Computed values

crystal & symmetry & system & functional & remark & result \\
\hline
(101)-oriented Cu₃Y₅ surface & P4/mmm, no. 123 & terminated by half a layer of Cu over Cu and Y & r2SCAN meta-GGA & - & direction-averaged surface stress (tensile positive) 0.9 N/m \\
ZnLaSbO & P4/nmm, no. 129 & Al_Zn & HSE06 hybrid DFT & - & (1+/0) CTL above the VBM 0.58 eV; (1+/0) CTL below the CBM 0.00 eV \\
(0001)-oriented alpha-Zr₂N₂S surface & - & terminated by half a layer of S over Zr & r2SCAN meta-GGA & - & surface formation energy 1.1 J m-2 \\
Al₄BaS₇ & Pmn2₁, no. 31 & Cl_S, on the 2a site, fractional coordinates 0, 0.86, 0.52 & r2SCAN with HSE06 band edges & further charges may be stable & ZPL energy for hole capture by the -1 charge state 3.55 eV; reorganization energy for hole capture by the q = -1 defect 1.53 eV; luminescence peak if a centre of charge -1 captures a hole radiatively 2.02 eV; emission linewidth at room temperature for hole capture by the -1 charge state 0.71 eV \\
ZnSiAsP & Cc & Zn vacancy & r2SCAN with HSE06 band edges & further charges may be stable & (2+/1-) CTL above the VBM 0.12 eV; (2+/1-) CTL below the CBM 1.69 eV; (1-/2-) CTL above the VBM 0.46 eV; (1-/2-) CTL below the CBM 1.35 eV \\
(10-10)-oriented Zn₃Sr₄F₁₄ surface & P-62m, no. 189 & terminated by Zn over 2 F, from the bulk band edges & HSE06 hybrid DFT & - & CBM depth below vacuum 1.4 eV \\
(111)-oriented Cr₄GaNiSe₈ surface & F-43m, no. 216 & terminated by half a layer of Cr over Ga, from the bulk band edges & HSE06 hybrid DFT & - & CBM depth below vacuum 4.4 eV \\
Pr3Ag4Sn4 & Immm & (100) surface, ending in Pr3Ag4Sn4 over Pr3Ag4Sn4 & r2SCAN meta-GGA & - & workfunction 3.9 eV \\
lanthanum disilicate (La₂Si₂O₇) & P1, no. 1 & V_Si×, lattice site 1a (0.46 0.87 0.05), μ_Si at the Si-rich limit & r2SCAN meta-GGA & - & net magnetic moment change Δμ 0.0 μB \\
(10-10)-oriented PtPbF₆ surface & R-3m, no. 166 & terminated by F over 2 F and PbPt, from the bulk band edges & HSE06 hybrid DFT & - & CBM depth below vacuum 5.7 eV \\
ordered Cd₀.₂Zn₀.₈Se₀.₈S₀.₂ & Imm2, no. 44 & Co_Zn, Wyckoff 4d, x = 0, y = 0.4, z = 0.02, most favourable chemical potentials for this defect & r2SCAN with HSE06 band edges & - & ΔEf(q = +1) with the Fermi energy at the VBM 0.11 eV; ΔEf(q = 0) with the Fermi energy at the VBM 0.13 eV; ΔEf(q = -1) with the Fermi energy at the VBM 2.44 eV \\
(001)-oriented CaS₃O₁₀ surface & P2₁/c, no. 14 & terminated by O (out of 3 O) over O, S, O, 2 O (out of 3 O), SO, O, O, CaO₂, 2 S, CaO₂, O, O, SO, 3 O, O, S, O, O, S, O, 3 O, SO and 2 O, from the bulk band edges & HSE06 hybrid DFT & - & CBM depth below vacuum 2.8 eV \\
(131)-oriented Bi₅La₆Te surface & C2/m, no. 12 & terminated by Bi5La6Te over Bi5La6Te & r2SCAN+rVV10 & - & surface formation energy 0.6 J m-2 \\
SnPtSe & Pca2₁, no. 29 & O_Se, in the growth environment that most promotes this defect & r2SCAN with HSE06 band edges & - & formation energy (EF = Eg/2) 2.03 eV \\
Ti₂CaO₅ & Pbam, no. 55 & Ni_Ti, Wyckoff site 4h, x = 0.12, y = 0.64, z = 0.5 & r2SCAN with HSE06 band edges & further charges may be stable & emission linewidth at room temperature for hole capture by the -2 charge state 0.64 eV \\
(010)-oriented SbN₂F₅ surface & Immm, no. 71 & terminated by 2 F over N & r2SCAN+rVV10 & - & outward displacement of the outermost F atoms relative to the slab centre -0.03 Å \\
TiO2 & P42/mnm & Sr migration by the vacancy mechanism, rutile, on Ti's site, paired with a vacancy of Ti, charge -6 & HSE06 hybrid DFT & The guest and the vacancy have formal charges of one sign, so they may repel, and be kept together only by the definition & 3D migration barrier 1.83 eV \\
GaNbO4 & C2/m & interstitial Nb & HSE06 hybrid DFT & - & (2+/1+) CTL above the VBM 3.92 eV; (2+/1+) CTL below the CBM 1.20 eV; (1+/0) CTL above the VBM 4.14 eV; (1+/0) CTL below the CBM 0.98 eV \\
GaAl3Sb4 & P-43m & interstitial Al & r2SCAN+rVV10 with HSE06 band edges & further charges may be stable & unpaired electron count at charge +2 1; unpaired electron count at charge +1 0.00 \\
orthorhombic nickel germanide & Pnma, no. 62 & Ir at infinite dilution & r2SCAN meta-GGA & it replaces Ni; with a chemical potential of -0.53 eV for the replaced atom & impurity solution energy relative to its pure element -0.79 eV \\
MgZn₂As₂O₈ & P2₁/c, no. 14 & Hᵢ & r2SCAN with HSE06 band edges & - & ZPL energy for hole capture by the -1 charge state 3.46 eV; reorganization energy for hole capture by the q = -1 defect 1.46 eV; average phonon energy for hole capture in charge state -1 54 meV; lower-bound estimate of the Huang–Rhys parameter S for hole trapping in charge state -1 27.0; classical hole capture barrier (q = -1) 0.69 eV; luminescence peak if a centre of charge -1 captures a hole radiatively 2.01 eV \\
Y3MnB7 & Cmcm & (001) surface, ending in Y over B and, on the other side, ending in B over B and YMnB & r2SCAN meta-GGA & - & γ_avg 2.35 J m-2; azimuthally averaged mean surface stress (tensile > 0) 1.8 N/m \\
Mg3Te2Se & Cc & Mn on Mg's site, site 4a at 0.03 0.42 0.02 & r2SCAN+rVV10 with HSE06 band edges & further charges may be stable & (1+/0) CTL above the VBM 0.24 eV; (1+/0) CTL below the CBM 2.96 eV \\
CaBa₂Te₃ & P-3m1, no. 164 & F_Te, 2d (1/3, 2/3, z) with z = 0.86 & HSE06 hybrid DFT & - & (1+/0) CTL above the VBM 2.14 eV; (1+/0) CTL below the CBM 0.04 eV \\
NaRbS & P4/nmm, no. 129 & Cl_S, in the growth environment that most promotes this defect & r2SCAN+rVV10 with HSE06 band edges & further charges may be stable & ΔEf(q = +1) with the Fermi energy at the VBM -2.04 eV; ΔEf(q = 0) with the Fermi energy at the VBM 1.35 eV \\
wurtzite indium phosphide & - & Hᵢ, in the growth environment that most promotes this defect & r2SCAN+rVV10 with HSE06 band edges & - & formation energy (EF = Eg/2) 1.70 eV \\
HgTlKS₂ & P2/c, no. 13 & - & r2SCAN+rVV10 & - & distance between the nearest mercury and sulfur atoms 2.35 Å; distance between the nearest thallium and sulfur atoms 2.81 Å; distance between the nearest potassium and sulfur atoms 3.23 Å \\
Al₁₀ZnO₁₆ & R3m, no. 160 & V_O, 9b (0.19, 0.81, 0.02) & r2SCAN with HSE06 band edges & further charges may be stable & unpaired electron count at charge +2 0.00; unpaired electron count at charge +1 1; unpaired electron count at charge 0 0.00 \\
lanthanum cobaltite (LaCoO₃) & Pnma, no. 62 & (001) face, terminated by 2 O over O & r2SCAN meta-GGA & - & outward displacement of the outermost O atoms relative to the slab centre -0.26 Å \\
(110)-oriented sulvanite-type copper tantalum sulfide surface & - & terminated by half a layer of Cu₂S₂ over CuTaS₂ & r2SCAN meta-GGA & - & outward displacement of the outermost S atoms relative to the slab centre 0.01 Å; outward displacement of the outermost Cu atoms relative to the slab centre -0.39 Å \\
lithium triniobate (LiNb₃O₈) & Cmcm, no. 63 & V_O, 4c site at fractional coordinates (0, 0.92, 0.25), growth optimized for forming this defect & r2SCAN with HSE06 band edges & further charges may be stable & ΔEf(q = +2) with the Fermi energy at the VBM -4.68 eV; ΔEf(q = +1) with the Fermi energy at the VBM -0.98 eV; ΔEf(q = 0) with the Fermi energy at the VBM 2.97 eV \\
4H-silicon carbide & - & Cᵢ–Mg_Si complex & r2SCAN meta-GGA & Mg_Si–C_i can rearrange into a lower defect & pairing energy ((Mg_Si-Cᵢ)• formed from Mg_Si′ + Cᵢ••, isolated defects minus complex) 2.13 eV; pairing energy ((Mg_Si-Cᵢ)× formed from Mg_Si′ + Cᵢ•, isolated defects minus complex) 2.46 eV; pairing energy ((Mg_Si-Cᵢ)′ formed from Mg_Si′′ + Cᵢ•, isolated defects minus complex) 1.82 eV; pairing energy ((Mg_Si-Cᵢ)′′ formed from Mg_Si′′ + Cᵢ×, isolated defects minus complex) 0.84 eV \\